Compound & Space group & Case & Theory & Remark & Result \\
\hline
an extra N atom in amorphous Ti35Si22N43 & - & mean over cells, without zero-point energy & RPBE on rescaled r²SCAN geometries & not checked against measurements; a most stable site has a host atom moved to another place, and a lower one may have been missed; a learned potential made the glass & solution energy at the most stable site (per atom, from N2 gas) -1.38 eV \\
Si(OH)$_3$-SiH$_2$F silicon model cluster at the second transition state of aqueous HO$_2$⁻ oxidation of its Si-Si bond & - & 3 further explicit waters, etchant at 1 mol/L, multistep oxidation; at this point: Si-O forms, Si-Si breaks, O-O breaks and 3 H transfers & B3LYP-D4/C-PCM & - & Si-Si distance (bond to the leaving group) 2.441 Å; magnitude of the imaginary frequency 258 cm-1; Si-O distance (forming bond) 2.600 Å; angle between the forming bond and the bond to the leaving group 40 degrees \\
zinc-blende SiGe & - & P-P pair (P$_\text{Si}$–P$_\text{Ge}$), an ordered alloy, charge +1, spin 1/2, about C3v symmetry, nucleus: Si with 4 Ge at 2.40 Å, 7.95 Å from the atom with the most spin, mean of 3 alike & PBEsol on HSE06 geometries & the isotropic part lacks core polarization & isotropic ²⁹Si hyperfine coupling a -22.6 MHz; axial ²⁹Si hyperfine coupling b (A∥ = a + 2b) -1.36 MHz \\
hydrogenated amorphous silicon, with 10% H (modelled as H12Si108) & - & reaction Si-Si + HCl → Si-Cl + H-Si of one molecule with one Si-Si bond, at one 2.33 Å bond picked for a low transition state, with the attacked Si bonded to 4 Si, and the leaving Si to 4 Si at angles of 89°, 111° and 134° to the bond & rev-vdW-DF2 on r²SCAN+rVV10 geometries & the same calculation in r2SCAN+rVV10 missed its lab check on reaction energies; a learned potential made the glass; some cells of the glass have a lower form & reaction energy (from the free gas and the empty glass, negative if favourable) -0.29 eV \\
HfO$_2$ on SiO$_2$ (both amorphous) & - & added F atom (bonded to 2 Hf at 2.12 to 2.18 Å with an angle of 109°; 1.0 Å into the amorphous HfO2 from the interface) at an O vacancy with added 2 F (charge 0; 0.5 Å into the amorphous HfO2 from the interface) in a stack & PBEsol ΔSCF on HSE06 geometries & atoms' shifts narrowly missed their lab check; one small model of the interface; includes a wider rearrangement of the stack & core-level F 1s binding energy (from the valence band maximum of amorphous HfO2, calibrated to one measured line) 682.87 eV \\
α-cristobalite SiO$_2$(101) with 4.9 Q³ silanols/nm² & - & W atom (in a molecule with no bond to the surface; bonded to 4 N) of intact adsorbed W(NtBu)2(NMe2)2, adsorbate coverage of 0.61 per nm² & r²SCAN ΔSCF on r²SCAN+rVV10 geometries & not checked against measurements; less sure for a transition metal in a compound & core-level W 4f7/2 binding-energy shift (relative to W bonded to 4 N in gaseous W(NtBu)2(NMe2)2) 0.61 eV; initial-state part of the W 4f7/2 shift (relative to W bonded to 4 N in gaseous W(NtBu)2(NMe2)2) 1.18 eV; final-state (screening) part of the W 4f7/2 shift (relative to W bonded to 4 N in gaseous W(NtBu)2(NMe2)2) -0.57 eV \\
rutile SnO$_2$ & P4$_2$/mnm & Cr substituting for Sn (Cr$_\text{Sn}$), N↑ − N↓ equivalent to 2 μB at q = +2 and 1 μB at q = +1 & DD-r²SCAN & the spin is unsure; from an extrapolated curve; such barriers missed their lab check, and real ones can be far lower & classical capture barrier from the configuration-coordinate curves (electron capture at charge +2) 0.66 eV \\
clean cubic TaN(100) in a distorted geometry & - & Ti atom (bonded to 4 Cl, and to N and 2 Ta of the surface) of intact adsorbed TiCl4, adsorbate coverage of 0.65 per nm² & RPBE ΔSCF on r²SCAN+rVV10 geometries & its lab check passed, but had no case like this; the thin slab distorts; the surface is metastable, as it has a lower form; the slab is probably too thin, so it may be 0.4 eV off; its calibration, in a metal, may not carry over; less sure for a transition metal in a compound & core-level Ti 2p3/2 binding energy (from the Fermi level, calibrated to one measured line) 454.49 eV \\
loss of H from SiH$_4$* giving SiH$_3$* + H* on Si-terminated MnP-type RhSi(011), axes b < a < c, pre-dosed with 12.6 Si per nm² & - & surface cell area 1.58 nm² & harmonic transition-state theory on RPBE//rev-vdW-DF2 & the search may have missed a lower arrangement of the layer & log10 of the backward rate constant in s⁻¹ (300 °C, per site at unit coverages) 2.1; log10 of the reaction probability per collision from the gas (300 °C) -7.4 \\
Si(111), with one OH on each top Si atom & - & ordered monolayer of the silanetriol C4H12O3Si (O-H* + R-Si(OH)3 → O-Si(OH)2R* + H2O, R = butyl) & optB88-vdW on rev-vdW-DF2 geometries & this kind of calculation missed its lab check; the silanes aren't cross-linked & packing density with the lowest energy per molecule (out of 3.13 and 3.91) 3.13 molecules/nm² \\
GaN(10-10) with one NH$_2$ on each surface Ga atom and one H on each surface N atom & - & N atom (in CH5GaN; bonded to 2 H and Ga; accepting 2 H bonds from N) of the adsorbed product of the step N-GaMe2* + NH3 → N-GaMe(NH2)* + CH4 (earlier: GaMe3 binds at N-H and loses Me as CH4), adsorbate coverage of 1.01 per nm² & r²SCAN+rVV10 & the product may have lower forms & bond length N-H 1.02 Å; bond length N-Ga 1.92 Å; shortest hydrogen-bond length from H to its acceptor (accepted from N) 2.13 Å; height above the adsorbate-free surface's top heavy atom 0.8 Å \\
reaction H$_2$O* → OH* + H* on Mo(110) with 1.1 toluene per nm² preadsorbed & - & surface cell area 1.75 nm² & r²SCAN+rVV10//rev-vdW-DF2 & the same calculation in rev-vdW-DF2 missed its lab check on clean surfaces' barriers; any barrier to entering the layer is left out & energy of the transition state relative to the gas-phase reactant -0.35 eV \\
Au & - & diffusion of the Mg$_\text{Au}$-V$_\text{Au}$ complex, path: the lowest for long-range travel & RPBE & a rival form or path lies close; the same calculation in PBEsol missed its lab check & migration volume (positive if pressure raises the barrier) 3.7 Å³; slope of the migration barrier with tensile biaxial strain in the (111) plane (minimum over orientations) -19 meV/%; slope of the migration barrier with tensile biaxial strain in the (111) plane (maximum over orientations) -14 meV/%; slope of the migration barrier with tensile strain under uniaxial stress along [100] (minimum over orientations) -43 meV/%; slope of the migration barrier with tensile strain under uniaxial stress along [100] (maximum over orientations) 20 meV/% \\
gas-phase dissociation ZnCl(NMe2)⁺ → ZnCl + NMe2⁺ (rearranged) & - & - & ωB97M-V//ωB97X-D3(BJ) & not checked against measurements & dissociation energy at 0 K 0.68 eV \\
m-HfO$_2$ & - & Li-S pair (Li$_\text{i}$–S$_\text{O}$), charge +1, on the O site with 3 Hf at 2.04 to 2.14 Å, atom: Li with 4 O at 1.82 to 2.14 Å, 3 Hf at 2.49 to 2.83 Å and 1 S at 2.68 Å, part of the defect & PBEsol ΔSCF on r²SCAN geometries & such values missed their lab check, which had only other elements & core-level Li 1s binding-energy shift (relative to Li on Hf's site at charge -3) 1.10 eV \\
4H-SiC & P63mc & Be on Si's site next to N on C's site, 4H polytype, charge 0, spin 1/2, on the hexagonal site of C and the hexagonal site of Si, about Cs symmetry, nucleus: N with 3 Si at 1.85 Å and 1 Be at 1.89 Å, part of the defect, 3.25 Å from the atom with the most spin & DFT-HSE06 & - & principal ¹⁴N hyperfine value (smallest in size) -0.33 MHz; principal ¹⁴N hyperfine value (middle in size) -0.41 MHz; principal ¹⁴N hyperfine value (largest in size) 1.42 MHz; core-polarization part of the isotropic ¹⁴N hyperfine coupling -0.47 MHz \\
an O vacancy with added S near the interface of orthorhombic Hf0.5Zr0.5O2(100) on amorphous SiO2 & - & 0.3 Å into the orthorhombic Hf0.5Zr0.5O2 from interface 1 & DFT-r2SCAN & one site in one model; a metastable level in HSE06; the same calculation in HSE06 missed its lab check & transition level above valence band of orthorhombic Hf0.5Zr0.5O2 (+2/+1) 2.09 eV; transition level above valence band of orthorhombic Hf0.5Zr0.5O2 (+1/0) 1.47 eV \\
SiHCl3 adsorbed on hydroxylated β-Ga2O3(010), with 5.8 terminal OH and 5.8 bridging OH per nm² & - & coverage 0.73 per nm², intact & ωB97M-V//r²SCAN+rVV10 & not checked against measurements; at best metastable, as a reacted form is lower in r2SCAN+rVV10; a bond of the surface opens & adsorption energy (negative if bound) -1.39 eV \\
gas-phase ion-pair formation e⁻ + AlCl2(iPr-amd) → AlCl(iPr-amd)⁺ + Cl⁻ + e⁻ & - & iPr-amd: N,N'-diisopropylacetamidinato & ωB97M-V//ωB97X-D3(BJ) & not checked against measurements & thermochemical threshold energy at 0 K 7.15 eV \\
a free-standing (-111) film of 6 cation layers cut from monoclinic (P21/c) ZrO2 & - & bare, doped with 1 Ba for Zr and 1 O vacancy per 44 Å² cell, dopants in the second cation layer & one-shot HSE06 on r²SCAN+rVV10 orbitals and geometries & not checked against measurements & solution energy (taking up rock-salt BaO and giving off monoclinic ZrO2) 1.544 eV per Ba \\
aqueous-phase [Sb(H$_3$SiO$_4$)(OH)$_2$] & - & trigonal pyramidal, singlet, ligand bound by 1 O, protonated at O ×3; ligand, in any protonation state: silicate & B3LYP-D4/C-PCM with 12 explicit outer waters & - & mean bond length from Sb to the ligand's O 1.998 Å; mean bond length from Sb to hydroxide 2.027 Å; number of hydrogen bonds donated to the outer waters 4; number of hydrogen bonds accepted from the outer waters 5 \\
the reaction H2* + I* → HI* + H* on Si-terminated Mo5Si3(110) & - & - & rev-vdW-DF2 & not checked against measurements & reaction energy (each species adsorbed separately) 0.98 eV \\
m-ZrO$_2$ & - & Ta-Hf pair (Ta$_\text{Zr}$–Hf$_\text{Zr}$), charge +1, atom: O with 1 Ta at 2.07 Å, 2 Zr at 2.18 to 2.32 Å and 1 Hf at 2.29 Å, 2.1 Å from the defect & r²SCAN ΔSCF & such values missed their lab check & core-level O 1s binding-energy shift (relative to the same site in the perfect crystal) 0.43 eV; core-level O 1s binding-energy shift (relative to the mean over O's sites in the perfect crystal) 0.66 eV; initial-state part of the O 1s shift (relative to the same site in the perfect crystal) 0.44 eV; final-state (screening) part of the O 1s shift (relative to the same site in the perfect crystal) -0.01 eV \\
O vacancy near the interface of HfO2/SiO2 on Si(001) (model 2) & - & 2.6 Å into the amorphous SiO2 from interface 1, the upper (001) face of Si against SiO2, total charge 0, reaction: Si-Si + H2O → Si-OH + H-Si & DFT-HSE06 & one path at one site in one model; may include a change elsewhere in the stack; not checked against measurements & forward barrier 0.91 eV; reverse barrier 3.38 eV; reaction energy (final less initial state) -2.47 eV \\
amorphous InGaZnO$_4$ with a low mass density of 4.75 g cm⁻³ & - & In atom (bonded to 4 O; 3.74 Å from the defect) at two interstitial H from a split H2 (charge 0; as one H on metal and a hydroxyl; the metals nearest to either H are Zn at 1.9 Å, In at 1.9 Å, Ga at 2.4 Å, In at 2.5 Å and Zn at 3.2 Å) & DFT-r2SCAN & such values missed their lab check, which had only other elements; a learned potential made the glass & quadrupole coupling C_Q of ¹¹⁵In 344 MHz; field-gradient asymmetry η 0.62 \\
the reaction Al(C2H5)3Cl* → Al(C2H5)2Cl* + C2H5* on Al-terminated D023-ZrAl3(110) & - & - & optB88-vdW//rev-vdW-DF2 & this method puts whole depositions too far uphill & reaction energy (each species adsorbed separately) -0.51 eV \\
non-crystalline In-Zn oxide of metal composition In:Zn = 2:1 & - & O atom (bonded to 2 In and 2 Zn; 3.89 Å from the defect) at an O vacancy (charge 0; the missing O was bonded to 3 In and 1 Zn; nearest metals In at 1.6 Å, In at 2.1 Å, In at 2.4 Å, Zn at 2.7 Å and In at 3.7 Å) & HSE06 on r²SCAN geometries & such values missed their lab check; a learned potential made the glass; it may ionize in a larger cell & quadrupole coupling C_Q of ¹⁷O -1.10 MHz \\
reaction CH3OH* → CH3* + OH* on Ir(111) precovered with 2.5 Me-amd per nm² & - & 1.61 nm² cell, Me-amd: N,N'-dimethylacetamidinate & rev-vdW-DF2 & this method missed its lab check on clean surfaces' barriers; a lower path, on which other bonds change too, may exist & activation barrier from the adsorbed reactant 2.06 eV; reverse activation barrier from the separately adsorbed products 2.10 eV; energy of the transition state relative to the gas-phase reactant 1.36 eV \\
IrSi & Pnma & free-standing 1.33 nm diameter [010] nanowire, 32 atoms/cell, cell formula Ir$_{16}$Si$_{16}$ & DFT-r2SCAN & - & mean change in bond length on relaxing from the ideal cut -1.2 %; largest distance between nuclei across the wire 13.1 Å \\
clean diamond(001)-2×1 & - & neutral Al atom on C's site, 1.01 nm² cell & HSE06-D3(BJ)//r²SCAN+rVV10 & r2SCAN+rVV10 missed its lab check; a structure isn't fully relaxed; its electronic state is in doubt & segregation energy from the ninth atomic layer to the fourth atomic layer (between the dimer rows) (negative if favourable) -1.97 eV \\
Mg$_3$CdTe$_4$ & P-43m & Pb substituting for Mg (Pb$_\text{Mg}$), alloy with ordered site occupancies & DFT-HSE06 & - & emission width at 300 K (electron capture at charge +1) 0.28 eV \\
reaction Hf(cyclo[CCHCHCHCH])CpCl* → HfCpCl* + cyclo[CCHCHCHCH]* on Hf/N-terminated HfN(100) & - & - & RPBE//rev-vdW-DF2 & this method puts whole depositions too far uphill & reaction energy (each species adsorbed separately) 0.67 eV \\